At the r2SCAN molecular dynamics level, the P primary knock-on atom (PKA) in cubic GaP (F-43m) (struck atom bonded to 4 Ga, 144 atoms per cell, 0 K, momentum transfer along [0.32 -0.48 1], 26° off the direction to a bonded atom, Ga lying 2.1 Å downrange at a lateral offset of 1.0 Å) shows a maximum displacement of the primary knock-on atom after a recoil of 6.91 eV of 0.92 Å, a maximum displacement of the primary knock-on atom after a recoil of 11.9 eV of 1.47 Å, a maximum displacement of the primary knock-on atom after a recoil of 14.3 eV of 2.10 Å, a maximum displacement of the primary knock-on atom after a recoil of 17.2 eV of 2.61 Å, a maximum displacement of the primary knock-on atom after a recoil of 20.6 eV of 2.90 Å and a maximum displacement of the primary knock-on atom after a recoil of 24.8 eV of 4.18 Å. At the r2SCAN molecular dynamics level, the Si primary knock-on atom (PKA) in Si$_2$N$_2$O (sinoite, axes c < b < a, struck atom with 3 N and 1 O bonds, 200-atom supercell at 0 K, kick tilted about 3° from [100], 59° from aiming at a bonded neighbour, straight-line impact parameter 1.5 Å relative to the N atom 0.9 Å ahead) shows a maximum displacement of the primary knock-on atom after a recoil of 35.7 eV of 4.56 Å, a maximum displacement of the primary knock-on atom after a recoil of 42.8 eV of 4.72 Å, a maximum displacement of the primary knock-on atom after a recoil of 46.9 eV of 4.78 Å and a maximum displacement of the primary knock-on atom after a recoil of 51.4 eV of 5.57 Å. At the r2SCAN molecular dynamics level, the O primary knock-on atom (PKA) in HfO$_2$ (monoclinic baddeleyite, a < b < c, β = 99°, 3-fold coordinated by Hf, 192-atom cell at 0 K, recoil about 3° off [-100] and 59° from the nearest bond direction, path passing 1.0 Å from the Hf atom 3.4 Å ahead) shows a maximum displacement of the primary knock-on atom after a recoil of 11.9 eV of 1.66 Å, a maximum displacement of the primary knock-on atom after a recoil of 14.3 eV of 1.78 Å, a maximum displacement of the primary knock-on atom after a recoil of 17.2 eV of 1.90 Å, a maximum displacement of the primary knock-on atom after a recoil of 20.6 eV of 2.02 Å, a maximum displacement of the primary knock-on atom after a recoil of 24.8 eV of 2.14 Å and a maximum displacement of the primary knock-on atom after a recoil of 29.7 eV of 2.33 Å. According to r2SCAN molecular dynamics, the B primary knock-on atom (PKA) in BN (hexagonal BN structure, atom with 3 N neighbours, 192 atoms at 0 K, lattice from r2SCAN+rVV10, recoil direction [0.37 -1 0.63 0.62] (58° from a bond), passing 0.6 Å from the N atom 4.1 Å along the path) has a maximum displacement of the primary knock-on atom after a recoil of 11.9 eV of 1.43 Å, a maximum displacement of the primary knock-on atom after a recoil of 14.3 eV of 1.69 Å, a maximum displacement of the primary knock-on atom after a recoil of 17.2 eV of 2.07 Å, a maximum displacement of the primary knock-on atom after a recoil of 18.8 eV of 2.32 Å, a maximum displacement of the primary knock-on atom after a recoil of 20.6 eV of 2.67 Å and a maximum displacement of the primary knock-on atom after a recoil of 22.6 eV of 2.96 Å. At the r2SCAN molecular dynamics level, the In primary knock-on atom (PKA) in ordered In$_{0.5}$Ga$_{0.5}$As (CuAu-ordered zinc blende, PKA bonded to 4 As, 144-atom supercell, 0 K, recoil ≈3° off [001], 50° from the nearest bond direction, impact parameter 2.0 Å to the As atom 1.7 Å ahead) shows a maximum displacement of the primary knock-on atom after a recoil of 6.91 eV of 2.74 Å, a maximum displacement of the primary knock-on atom after a recoil of 8.29 eV of 3.06 Å, a maximum displacement of the primary knock-on atom after a recoil of 9.95 eV of 3.34 Å, a maximum displacement of the primary knock-on atom after a recoil of 11.9 eV of 3.60 Å, a maximum displacement of the primary knock-on atom after a recoil of 14.3 eV of 3.84 Å and a maximum displacement of the primary knock-on atom after a recoil of 17.2 eV of 4.50 Å. At the r2SCAN molecular dynamics level, the S primary knock-on atom (PKA) in WS$_2$ (2H phase, W coordination 3, 150 atoms, 0 K, r2SCAN+rVV10 a and c, Miller-Bravais recoil direction [-1 0.04 0.96 0.42], 4° from the nearest bond, impact parameter 0.2 Å relative to the W atom 2.4 Å ahead) shows a maximum displacement of the primary knock-on atom after a recoil of 6.91 eV of 1.12 Å, a maximum displacement of the primary knock-on atom after a recoil of 9.95 eV of 1.55 Å, a maximum displacement of the primary knock-on atom after a recoil of 14.3 eV of 2.29 Å, a maximum displacement of the primary knock-on atom after a recoil of 15.7 eV of 2.56 Å and a maximum displacement of the primary knock-on atom after a recoil of 17.2 eV of 6.19 Å.